Calculated properties

Q: What does ωB97M-V/C-PCM//B3LYP-D4 give for the aqueous cleavage of the Zn-O bond of Zn(OH)(H2O)2-OZn(OH)(H2O)2 (a cluster model of an oxide of In, Ga, Zn or Sn, such as IGZO or ITO) by acid hydrolysis with H3O⁺ (3 further explicit waters, etchant at 1 mol/L, hydrolysis) (remark: this method missed its lab check; a structure keeps a stray imaginary mode; the metal has fewer neighbors than in many solids, so may react far more easily than its film; the metal may hold too few waters; ωB97M-V's barriers on metals are below measured ones; forms with a further bridge, which can be much lower, were left out)?
A: The Gibbs free energy barrier at 25 °C (largest rise from the reactants or any preceding minimum) is 27.6 kJ mol⁻¹ and the log10 of the pseudo-first-order Eyring rate constant per bond in s⁻¹ at 25 °C and 1 mol/L etchant is 8.0.

Q: What does ωB97M-V/SMD//B3LYP-D4 give for the aqueous cleavage of the As-O bond of As(OH)2-OAs(OH)2 (a cluster model of the native oxide of a III-V compound of As) by OH⁻ (3 further explicit waters, etchant at 1 mol/L, an alternative to the lowest path found, direct path with no adduct) (remark: this method missed its lab check)?
A: The Gibbs free energy barrier at 25 °C (largest rise from the reactants or any preceding minimum) is 62.9 kJ mol⁻¹.

Q: What does LC-ωPBE-D3(BJ)/SMD//B3LYP-D4 give for the aqueous cleavage of the Si-O bond of Si(CH=CH2)(OH)2-OSiH3 (a cluster model of a low-k film or a silane's monolayer) by acid hydrolysis with H3O⁺ (3 further explicit waters, etchant at 1 mol/L, associative path) (remark: this method missed its lab check; a structure keeps a stray imaginary mode; probably too high, as the hydronium must stay beside the bond)?
A: The Gibbs free energy barrier at 25 °C (largest rise from the reactants or any preceding minimum) is 88.6 kJ mol⁻¹ and the log10 of the pseudo-first-order Eyring rate constant per bond in s⁻¹ at 25 °C and 1 mol/L etchant is -2.7.

Q: What does ωB97M-V/SMD//B3LYP-D4 give for aqueous Ge–Ge bond scission in the Ge model cluster GeH₂(GeH₃)–GeH₃ by H₃PO₄ (3 further explicit waters, etchant at 1 mol/L, an alternative to the lowest path found, direct path with no adduct) (remark: this method missed its lab check; ωB97M-V's barriers for Ge and SiGe are far above those from measured etch rates)?
A: The Gibbs free energy barrier at 25 °C (largest rise from the reactants or any preceding minimum) is 169.6 kJ mol⁻¹.

Q: What does LC-ωPBE-D3(BJ)/SMD//B3LYP-D4 give for the aqueous cleavage of the Si-Ge bond of Si(OH)3-GeH3 (a cluster model of SiGe) by water (3 further explicit waters, in pure water, associative path) (remark: this method missed its lab check; ωB97M-V's barriers for Ge and SiGe are far above those from measured etch rates)?
A: The Gibbs free energy barrier at 25 °C (largest rise from the reactants or any preceding minimum) is 94.4 kJ mol⁻¹ and the log10 of the per-bond transition state theory rate in s⁻¹ at 25 °C in pure H2O is -3.7.

Task: estimate the r2SCAN-D4/SMD//B3LYP-D4 result for the cleavage of the Si-Si bond in the Si model cluster Si(SiH₃)(OH)₂-SiH₃ by HO₂⁻ in aqueous solution with retention of the anion's O-O bond (3 further explicit waters, etchant at 1 mol/L, an alternative to the lowest path found, associative path) (remark: this method missed its lab check).
Answer: Gibbs free energy barrier at 25 °C (largest rise from the reactants or any preceding minimum) 39.5 kJ mol⁻¹

Task: estimate the ωB97M-V/SMD//B3LYP-D4 result for hydrolysis of the Si–N bond in the silicon nitride cluster model Si(NH₂)₂F-NH₂ by water in aqueous solution (3 further explicit waters, in pure water, associative path) (remark: this method missed its lab check; ωB97M-V's Si-N barriers are far below those from measured etch rates).
Answer: Gibbs free energy barrier at 25 °C (largest rise from the reactants or any preceding minimum) 67.4 kJ mol⁻¹ and log10 of the per-bond transition state theory rate in s⁻¹ at 25 °C in pure H2O 1.0

Task: estimate the ωB97M-V/C-PCM//B3LYP-D4 result for P–F bond cleavage in [PH(O)₂–F]⁻ via acid hydrolysis with aqueous H₃O⁺ (3 further explicit waters, etchant at 1 mol/L, associative path) (remark: this method missed its lab check; probably too high, as the hydronium must stay beside the bond).
Answer: Gibbs free energy barrier at 25 °C (largest rise from the reactants or any preceding minimum) 82.8 kJ mol⁻¹ and log10 of the pseudo-first-order Eyring rate constant per bond in s⁻¹ at 25 °C and 1 mol/L etchant -1.7

Q: What does PBE0-D3(BJ)/SMD//B3LYP-D4 give for the reaction in which OH⁻ cleaves the B–F bond of [B(OH)F₂-F]⁻ dissolved in water (3 further explicit waters, etchant at 1 mol/L, dissociative path) (remark: this method missed its lab check; continuum solvation is poor at so high a charge)?
A: The Gibbs free energy barrier at 25 °C (largest rise from the reactants or any preceding minimum) is 86.1 kJ mol⁻¹ and the log10 of the pseudo-first-order Eyring rate constant per bond in s⁻¹ at 25 °C and 1 mol/L etchant is -2.3.

Q: What does PBE0-D3(BJ)/SMD//B3LYP-D4 give for the wet-etch step in which aqueous HF cleaves the Si-Si bond of the SiH₂(OH)-Si(SiH₃)(GeH₃)₂ cluster representing SiGe (3 further explicit waters, etchant at 1 mol/L, an alternative to the lowest path found, associative path) (remark: this method missed its lab check)?
A: The Gibbs free energy barrier at 25 °C (largest rise from the reactants or any preceding minimum) is 68.8 kJ mol⁻¹.

Q: What does LC-ωPBE-D3(BJ)/SMD//B3LYP-D4 give for NH₃-induced splitting of Ge(SiH₃)(OH)₂-SiH₃ (SiGe model cluster) at its Ge–Si bond under aqueous conditions (3 further explicit waters, etchant at 1 mol/L, direct path with no adduct) (remark: this method missed its lab check; ωB97M-V's barriers for Ge and SiGe are far above those from measured etch rates)?
A: The Gibbs free energy barrier at 25 °C (largest rise from the reactants or any preceding minimum) is 151.6 kJ mol⁻¹ and the log10 of the pseudo-first-order Eyring rate constant per bond in s⁻¹ at 25 °C and 1 mol/L etchant is -13.8.

Q: What does LC-ωPBE-D3(BJ)/SMD//B3LYP-D4 give for the hydrolysis of Si(NH₂)(OH)₂-OSiH₃ (a SiON cluster model) at the Si-O bond by liquid water (3 further explicit waters, in pure water, associative path) (remark: this method missed its lab check; probably overstates the barrier, as another protonated group would leave first)?
A: The Gibbs free energy barrier at 25 °C (largest rise from the reactants or any preceding minimum) is 70.3 kJ mol⁻¹ and the log10 of the per-bond transition state theory rate in s⁻¹ at 25 °C in pure H2O is 0.5.